First-principles data

wurtzite ZnO, (F<sub>O</sub> + N<sub>O</sub>) complex, charge +1, spin 1/2, about Cs symmetry, nucleus: Zn with 1 N at 1.94 Å and 3 O at 1.98 to 1.99 Å, 1.94 Å from the atom with the most spin by HSE06 → ⁶⁷Zn quadrupolar coupling constant C<sub>Q</sub> -13.9 MHz, asymmetry parameter η 0.44, Voronoi atomic spin population ρ 0.012 electrons, spin-up minus spin-down s occupation in the atom's PAW sphere -0.006 electrons, site-projected net spin of p character (PAW sphere) -0.006 electrons, d-projected spin magnetization within the atom's PAW sphere 0.021 electrons